Calculated properties

- monoclinic SrCu2Sn2 intermetallic (C2/m, #12), (20-1) slab: r2SCAN+rVV10 E_vac − EF 2.97 eV
- orthorhombic barium lanthanum gold sulfide BaLaAuS3 (Cmcm, #63): r2SCAN+rVV10, without spin-orbit coupling, averaged at 300 K, over all directions avg. mh* 0.95 m_0
- rhombohedral Co2Ni4Cu intermetallic (R-3m, #166): r2SCAN volume 10.7 Å^3/atom
- calcite-type GaBO3 (R-3c), (10-14) surface, atoms: as cut: r2SCAN+rVV10 semilocal IP 7.93 eV, electron affinity χ from a semilocal functional 2.88 eV
- NiOsO4 (Cmmm): r2SCAN E_form -1.17 eV atom⁻¹
- rhombohedral potassium lanthanum oxide KLaO2 (R-3m, #166): r2SCAN E_form -2.87 eV atom⁻¹
- orthorhombic RuIr5 intermetallic (Cmmm, #65), (010) slab: r2SCAN surface energy 3.09 J m⁻²
- orthorhombic hafnium iron phosphide HfFeP (Pnma, #62): r2SCAN+rVV10 calculated energy gap 0.00 eV
- orthorhombic Mn2LaPN (Cmcm, #63), (112) slab: RPBE RPBE adsorption energy of H -0.96 eV
- orthorhombic Ce2Ni2Zn intermetallic (Immm, #71): r2SCAN+rVV10 max. atomic moment 0.56 Bohr magnetons, saturation magnetization 0.00 T, absolute value of the spin polarization at EF 0.00 %, energy gain of the FM state over the most stable alternative spin configuration -8 meV per magnetic atom
- monoclinic hafnium titanium carbide Hf2TiC2 (C2/m, #12): r2SCAN+rVV10 particle elongation (Gibbs–Wulff construction) 1.1, equilibrium morphology flatness 1.002, fractional area of the dominant set of symmetry-equivalent faces on the Wulff polyhedron 33 %, weighted surface energy of the Wulff shape 2.30 J m⁻², formation energy ΔEf for a 5 nm crystallite -0.613 eV atom⁻¹, Wadell sphericity of the Wulff polyhedron 0.86
- rhombohedral calcium bismuth telluride Ca3Bi2Te6 (R-3m, #166), compare: mixture: RPBE V0 (RPBE) 39.49 Å^3/atom, RPBE formation energy -0.988 eV atom⁻¹
- Na2BeB2O5 (C2/c): r2SCAN+rVV10 vertical energy gap from the conduction band edge to the next band up 1.67 eV, minimum energy spacing between the highest and second-highest valence bands near the band edge 0.00 eV, hole effective mass in the lightest direction 4.39 m_0, mh* along the heaviest direction 18.79 m_0, abs(Ev↑ − Ev↓) 0.00 eV, splitting between the top two valence bands at the VBM 0.15 eV
- Zr2AlN (P63/mmc): PBEsol E_form -1.20 eV atom⁻¹
- monoclinic Ag2TeS3 (Cc, #9): r2SCAN r2SCAN electronic dielectric constant 8.96
- tetragonal Mg6PdIn3 intermetallic (P4/mmm, #123): r2SCAN calculated energy gap 0.00 eV
- ScZr3 (P63/mmc): LDA mass per unit volume 6.09 g/cm^3, formation energy ΔEcp relative to the most competing phases 3 meV/atom, DOS at the Fermi level 0.72 per eV per atom
- monoclinic tantalum niobium oxide TaNb2O6 (P21/c, #14): r2SCAN r2SCAN electronic dielectric constant 12.33
- orthorhombic iron cobalt boride FeCo2B (Pnma, #62), (101) slab, slab: large: RPBE RPBE adsorption energy of S -2.27 eV
- tetragonal barium ruthenium germanide BaRu2Ge2 (I4/mmm, #139), (100) slab, slab: large: RPBE RPBE adsorption energy of H -0.658 eV, DFT-RPBE CO adsorption energy -2.33 eV, relative adsorption energy Ead(H) − Ead(CO) at the RPBE level 1.68 eV
- Zr3TiO (Pm-3m): r2SCAN+rVV10 bulk elastic modulus 141 GPa
- KAg2In3 (Cmcm): r2SCAN shear modulus μ 17 GPa, modulus of elasticity in tension 45 GPa
- triclinic SrFe2P4O14 (P-1, #2): r2SCAN+U+rVV10 E_form -2.48 eV atom⁻¹
- orthorhombic copper manganite (Imma, #74): r2SCAN magnetic moment 0.43 μ_B/atom